| Formula | Space group | System | Method | Result |
|---|---|---|---|---|
| TaSi5C6 | P3m1 | - | PET-OMat-S (machine-learned potential) | shear modulus (Hill average) 129.4 GPa; Young's modulus (Hill average) 319.9 GPa; elastic constant C11 415.7 GPa; elastic constant C12 94.83 GPa; elastic constant C13 84.99 GPa; elastic constant C33 455.6 GPa |
| CaZn2PAs | #156 | - | MACE-MPA-0 (machine-learned potential) | shear modulus (Hill average) 31.55 GPa; Young's modulus (Hill average) 80.49 GPa; elastic constant C11 117.0 GPa; elastic constant C12 39.23 GPa; elastic constant C13 33.25 GPa; elastic constant C33 96.35 GPa |
| Al2PAs | #6 | - | PET-OMat-S+D3(BJ) (machine-learned potential) | shear modulus (Hill average) 42.65 GPa; Young's modulus (Hill average) 108.8 GPa; Poisson's ratio (Hill average) 0.275; Vickers hardness (empirical estimate) 6.439 GPa; longitudinal speed of sound in a polycrystal 6.670 km/s; transverse speed of sound in a polycrystal 3.713 km/s |
| MgAgP | Pnma | - | PBE | shear modulus (Hill average) 17.33 GPa; Young's modulus (Hill average) 48.40 GPa; Poisson's ratio (Hill average) 0.396; longitudinal speed of sound in a polycrystal 4.451 km/s; transverse speed of sound in a polycrystal 1.844 km/s; elastic Debye temperature 238.3 K |
| ZrTiN2 | #123 | - | PET-OMat-S (machine-learned potential) | shear modulus (Hill average) 134.9 GPa; Young's modulus (Hill average) 343.9 GPa; elastic constant C11 426.4 GPa; elastic constant C12 202.1 GPa; elastic constant C13 133.4 GPa; elastic constant C33 503.7 GPa |
| ZrMoGeSi3 | #38 | - | PET-MAD-S 1.6 (machine-learned potential) | shear modulus (Hill average) 101.0 GPa; Young's modulus (Hill average) 245.5 GPa |
| Al3PSb2 | #156 | - | PBEsol | shear modulus (Hill average) 30.38 GPa; Young's modulus (Hill average) 78.16 GPa; elastic constant C11 103.6 GPa; elastic constant C12 42.72 GPa; elastic constant C13 32.70 GPa; elastic constant C33 126.1 GPa |
| CrAsO4 | #82 | - | CHGNet 0.3.0 (machine-learned potential) | shear modulus (Hill average) 12.50 GPa; Young's modulus (Hill average) 31.20 GPa; elastic constant C11 53.17 GPa; elastic constant C12 6.00 GPa; elastic constant C13 11.22 GPa; elastic constant C33 28.14 GPa |
| La2RuAlO6 | P4/mmm | - | PET-OMat-S (machine-learned potential) | shear modulus (Hill average) 59.50 GPa; Young's modulus (Hill average) 161.3 GPa; elastic constant C11 314.5 GPa; elastic constant C12 157.8 GPa; elastic constant C13 91.26 GPa; elastic constant C33 361.1 GPa |
| Al4TaC4 | #164 | - | SevenNet-0 (machine-learned potential) | shear modulus (Hill average) 87.88 GPa; Young's modulus (Hill average) 226.6 GPa; elastic constant C11 310.5 GPa; elastic constant C12 156.3 GPa; elastic constant C13 91.62 GPa; elastic constant C33 315.7 GPa |
| Cs2PbSnBr6 | #83 | - | PET-OMat-S+D3(BJ) (machine-learned potential) | shear modulus (Hill average) 7.71 GPa; Young's modulus (Hill average) 20.56 GPa; elastic constant C11 26.39 GPa; elastic constant C12 17.79 GPa; elastic constant C13 12.90 GPa; elastic constant C33 48.93 GPa |
| Mg2HfSiO6 | R3 | on the lattice of Mg2TiSiO6 | PBE | shear modulus (Hill average) 98.70 GPa; Young's modulus (Hill average) 252.6 GPa; elastic constant C11 381.0 GPa; elastic constant C12 179.8 GPa; elastic constant C13 97.16 GPa |
| PtAgCu2 | #166 | - | PET-OMAD-S (machine-learned potential) | shear modulus (Hill average) 56.78 GPa; Young's modulus (Hill average) 152.6 GPa; elastic constant C11 268.8 GPa; elastic constant C12 125.1 GPa; elastic constant C13 107.8 GPa; elastic constant C33 251.0 GPa |
| FePt3Ni2 | Pmmm | - | PET-OMat-S (machine-learned potential) | shear modulus (Hill average) 83.00 GPa; Young's modulus (Hill average) 215.8 GPa |
| InBP2 | #156 | - | PET-OMat-S (machine-learned potential) | shear modulus (Hill average) 43.26 GPa; Young's modulus (Hill average) 110.0 GPa; elastic constant C11 112.4 GPa; elastic constant C12 37.60 GPa; elastic constant C13 63.27 GPa; elastic constant C33 225.8 GPa |
| Ga3PAs2 | #44 | - | GFN1-xTB (tight binding) | shear modulus (Hill average) 32.22 GPa; Young's modulus (Hill average) 82.06 GPa; Poisson's ratio (Hill average) 0.273; Vickers hardness (empirical estimate) 4.866 GPa; longitudinal speed of sound in a polycrystal 4.737 km/s; transverse speed of sound in a polycrystal 2.646 km/s |